First-principles data

Formula	Symmetry	System	Method	E_surf [J/m2]
SnNi₃ (001)	Pmmn	spin polarisation off	r2SCAN	1.44